First-principles data

Task: estimate the r²SCAN result for Mg5Mn2O8 (space group Immm).
Answer: volume 10.0 Å³/atom